Calculated properties

ordered In0.5Ga0.5As0.5P0.5 [R3m] by r2SCAN+rVV10 → bulk modulus 72 GPa
Th5Rh2 [C2/c] by r2SCAN → bulk modulus 69 GPa
Al8BiAs7 [F-43m] by r2SCAN → bulk modulus 70 GPa
SrCuSF [P4/nmm] by r2SCAN+rVV10 → bulk modulus 78 GPa
Ca2Ti3O8 [C2/m] by r2SCAN+U+rVV10 → bulk modulus 144 GPa
HfSe5 [Cmcm] by r2SCAN+D4 → bulk modulus 28 GPa
BaTa2O6 (barium metatantalate) [P-31m] by r2SCAN → bulk modulus 97 GPa
Cd(OH)Cl [P-3m1] by r2SCAN+D4 → bulk modulus 30 GPa
Ag2MgMnO4 [P2/c] by r2SCAN → bulk modulus 143 GPa
RbScS2 [P6_3/mmc] by r2SCAN → bulk modulus 52 GPa
Fe6CoGe [R-3m] by r2SCAN → bulk modulus 169 GPa
CsSrP [P4/nmm] by r2SCAN → bulk modulus 21 GPa
MgCoSiO4 [Pnma] by r2SCAN+U → bulk modulus 141 GPa
FeAlTiO5 [Cmc2_1] by r2SCAN+U → bulk modulus 197 GPa
Ca5Au2 [C2/c] by r2SCAN+rVV10 → bulk modulus 33 GPa
CaAgAs2 [Pnma] by r2SCAN → bulk modulus 54 GPa